{"compound": "D022 HfAl3", "space_group": "I4/mmm", "method": "HISS", "remark": "without LO-TO splitting", "highest Γ-point phonon frequency [cm⁻¹]": 342}
{"compound": "Bi₂GeSb₂Te₇", "space_group": "P3̄m1, trigonal", "method": "r²SCAN+rVV10", "cell volume per atom [Å³/atom]": 33}